[r²SCAN] Li3DySb2 (space group P-3m1, No. 164): density of states at the Fermi energy including spin-orbit interaction = 0.02 per eV per atom
[r²SCAN] WMo3 (space group Fm-3m): DOS at E_F = 0.53 per eV per atom